Simulation summary

When an O atom (bonded to 1 In, 1 Ga and 1 Zn; 1.95 Å from the defect) at interstitial H (charge -1; as a hydroxyl; nearest metals In at 2.4 Å, In at 2.5 Å, Zn at 2.6 Å, Zn at 2.8 Å and Ga at 3.1 Å) in low-density a-InGaZnO4 (ρ = 5.24 g/cm³) is calculated with HSE06 on r2SCAN geometries (remark: such values missed their lab check; a learned potential made the glass; metals trap two of the electrons, and in HSE06 such forms are almost never as stable as charge +1; includes a lasting rearrangement of the glass), the ¹⁷O quadrupole coupling constant (C_Q) is 4.92 MHz.